{"compound": "KHg(SCN)3", "space_group": "P21/m", "method": "r2SCAN", "electron effective mass [m_0]": 1.20}
{"compound": "ZnMn2(PO4)2", "space_group": "C2/c", "method": "HSE06", "calculated direct band gap [eV]": 4.27}
{"compound": "Sc6GeTe2", "space_group": "#62", "method": "r2SCAN", "shortest Sc–Ge distance [angstrom]": 2.75, "shortest Sc–Te distance [angstrom]": 2.87}
{"compound": "MgTi4O8", "space_group": "P1", "method": "r²SCAN+U", "effective mass of electrons at an angle of 3° to the crystallographic b axis [m_0]": 2.2, "electron effective mass in a direction tilted 5 degrees from the perpendicular to the ab plane [m_0]": 24, "effective electron mass at 16° to the a direction [m_0]": 46}
{"compound": "Ba3Cu2Si4", "space_group": "#12", "method": "r2SCAN", "bulk modulus B0 [GPa]": 56}
{"compound": "SrCa2Mg2Ga2", "space_group": "#166", "method": "r2SCAN", "volume [A^3/atom]": 28}
{"compound": "MgSnAsP", "space_group": "#9", "method": "r²SCAN+rVV10", "Vzz at the Mg nucleus [×10²¹ V/m²]": 0.54, "EFG asymmetry (Mg)": 0.43, "magnitude of the Mg quadrupole coupling constant [MHz]": 2.62, "maximum magnesium nuclear quadrupole resonance (NQR) frequency [MHz]": 0.761, "Vzz at the Sn nucleus [×10²¹ V/m²]": 0.46, "EFG asymmetry (Sn)": 0.34}
{"compound": "Tl2CeCu2S4", "space_group": "#12", "method": "r2SCAN", "electron effective mass along the b axis [m_0]": 8.0}